Computed values

With HSEsol, we obtain for Si2HCl5 [P21/c, no. 14] a computed band gap of 5.92 eV.